{"compound": "Co₆Cu₃AlIn₂", "space_group": "C2/m", "method": "r2SCAN meta-GGA", "remark": "doubtful", "volume [Å³/atom]": 13}
{"compound": "Ti4Mo3", "space_group": "Cm", "system": "+2% biaxial strain in the (010) plane", "method": "r2SCAN meta-GGA", "volume [Å³/atom]": 17}
{"compound": "SrCaTi₄O₁₀", "space_group": "P1", "system": "-1% isotropic strain within the (100) plane", "method": "HSE06 hybrid DFT", "volume [Å³/atom]": 13}
{"compound": "BaSr₃Au₄Si₄", "space_group": "C2/m", "method": "vdW-DF2", "volume [Å³/atom]": 28}